First-principles data

aqueous conversion of [Zn(C4H5NO4)(H2O)3] (octahedral, singlet, ligand bound by 1 amine N and 2 carboxyl O) to [Zn(C4H5NO4)(H2O)2] (trigonal bipyramidal, singlet, ligand bound by 1 amine N and 2 carboxyl O), balanced by liquid water; ligand, in any protonation state: iminodiacetate / r2SCAN-D4/SMD//B3LYP-D4 with no outer waters (remark: not checked against measurements) / standard Gibbs free energy change at 25 °C 0.6 kJ mol⁻¹
elementary step CH3C(O)2CHC(CH2)O* + O* → CH3C(O)2CHC(CH)O* + OH* on Mo(110) / rev-vdW-DF2 / stretched C-H bond length in the TS geometry (bond breaking) 1.61 Å / TS H···O distance (bond formation) 1.13 Å / ν‡ (magnitude of the imaginary frequency, fixed slab) 930 cm⁻¹ / q_ads(TS), net Bader charge -3.26 e / ΔZPE‡ (forward) -0.13 eV
gas-phase reaction Ca(NMe2)2 → Ca(NMe2) + NMe2 / r2SCAN-D4//PBE0-D3(BJ) (remark: not checked against measurements) / BDE_298 244.8 kJ mol⁻¹
the reaction SiBr3N(CH3)2* → N(CH3)2* + SiBr3* on Si-terminated tetragonal MoSi2(112) / harmonic transition-state theory on optB88-vdW//rev-vdW-DF2 (remark: the same calculation in rev-vdW-DF2 missed its lab check on barriers; only an estimate, as no saddle converged) / log10 of the forward rate coefficient in s⁻¹ at 200 °C 5.1 / log10 of the forward rate coefficient in s⁻¹ at 300 °C 6.6 / log10 of the forward rate coefficient in s⁻¹ at 400 °C 7.7 / base-10 logarithm of the per-site reverse rate constant in s⁻¹ at 300 °C and unit coverages -4.1 / log10 of the reactive sticking coefficient at 300 °C -3.1
the reaction AlH3* → AlH2* + H* on Al-terminated θ-CuAl2(001) / RPBE//rev-vdW-DF2 (remark: the saddle is mainly another motion than the bond's breaking) / reaction barrier measured from the adsorbed reactant 0.45 eV / transition-state energy relative to the gas-phase reactant -1.13 eV
BN (space group F-43m), C on N's site next to O on N's site, charge 0, atom: O with 4 B at 1.59 to 1.74 Å, part of the defect / DFT (r2SCAN) / ground-state Bader charge of O -1.56 e
interstitial H in amorphous InGaZnO4 (cooled at 270 K/ps), 168-atom sample no. 8 / DD-PBE0 + transition-state theory with r2SCAN prefactors (remark: a learned potential made the glass; the activation energy is too high, to judge by measurements; the highest saddle's energy is only estimated) / lg(D / cm² s⁻¹) at 100 °C, Fermi level at EC, with trapping at charge -1 -18.5 / lg(D / cm² s⁻¹) at 200 °C, Fermi level at EC, with trapping at charge -1 -14.9 / lg(D / cm² s⁻¹) at 300 °C, Fermi level at EC, with trapping at charge -1 -12.5 / lg(D / cm² s⁻¹) at 400 °C, Fermi level at EC, with trapping at charge -1 -10.9
gaseous ZnH(NMe2), name: (dimethylamido)hydridozinc / ωB97X-D3(BJ) / zero-point energy 2.400 eV
Rh growth on Rh(111) by thermal ALD with sequential exposures to Rh(hexafluoroacetylacetonate)(CO)2 and HCOOH, doses: 10 Pa for 2 s then 100 Pa for 10 s, with 5 s purges, hfac: hexafluoroacetylacetonate / a mean-field microkinetic model on RPBE//rev-vdW-DF2 (worse than guessing on published processes) (remark: this model missed its lab check; the model has no sink for the precursor's carbon, so any that stays limits growth; no growth of Rh, with solid C favoured; that may be false, as this functional puts deposition too far uphill) / net GPC (Rh, 100 °C) 0.00 atoms/nm² / net GPC (Rh, 300 °C) 0.00 atoms/nm² / net GPC (Rh, 400 °C) 0.048 atoms/nm²
elementary step CH3CH* + O* → CH3C* + OH* on Cu(111) / harmonic transition-state theory on r2SCAN+rVV10//rev-vdW-DF2 (remark: the same calculation in rev-vdW-DF2 missed its lab check on barriers) / log10 of the forward rate constant in site⁻¹ s⁻¹ at 200 °C and unit coverages 3.7 / log10 of the forward rate constant in site⁻¹ s⁻¹ at 300 °C and unit coverages 5.4 / log10 of the forward rate constant in site⁻¹ s⁻¹ at 400 °C and unit coverages 6.6 / base-10 logarithm of the per-site reverse rate constant in s⁻¹ at 300 °C and unit coverages 1.6
silicon (space group Fd-3m), in shear on (110) along [1-10], other stresses relaxed / DFT-PBEsol (remark: not checked against measurements) / engineering shear strain at peak shear stress 31.5 %
SiO2/4H-SiC (polar faces, model 2), Si atom (bonded to 4 C at 1.84 to 1.92 Å; 1.8 Å from the defect's centre; 1.3 Å into the 4H-SiC from the interface at the C face (000-1) of 4H-SiC) at a C dangling bond (backed by three Si) (charge 0; spin moment 1 μB; 0.9 Å into the 4H-SiC from the interface at the C face (000-1) of 4H-SiC) in a stack / r2SCAN ΔSCF on HSE06 geometries (remark: atoms' shifts narrowly missed their lab check; one small model of the interface; the mean of any spin-split line; the frozen core made Si's shifts 12% too large in test molecules) / Si 2p BE shift vs. the same atom without the defect -0.03 eV